When GaIrTi$_{2}$ in #216 is calculated with r2SCAN, the interband ε$_{2}$ at 0.5 eV is 26, the interband ε$_{2}$ at 0.75 eV is 14, the interband ε$_{2}$ at 1 eV is 1.1, the interband ε$_{2}$ at 1.25 eV is 2.0, the interband ε$_{2}$ at 1.5 eV is 7.6 and the interband ε$_{2}$ at 2 eV is 31. We ran r²SCAN shifted to the HSE06 gap on CsKNp2O7 in P4/mmm and found that its n$_{∞}$ is 2.10, its electronic contribution to the dielectric constant is 4.40, its RI at 589 nm is 2.19, its long-wavelength refractive-index anisotropy is 0.029, its birefringence at 589 nm is 0.063 and its Abbe number (ν$_{d}$) is 16. We ran r²SCAN+rVV10 on Bi$_{2}$S$_{3}$ in #12 and found that its in-plane electron effective mass is 0.29 m_e, its electron effective mass m$_{n}$* (density of states) is 0.91 m_e, its N$_{C}$ (300 K) is 2.2e+19 cm⁻³, its spacing of the two lowest CBs is 0.32 eV, its m$_{h}$ is 1.5 m_e and its hole eff. mass (in-plane) is 1.6 m_e. When PuSrK$_{2}$F$_{8}$ in #119 is calculated with HSE06, the calculated band gap E$_{g}$ is 3.9 eV.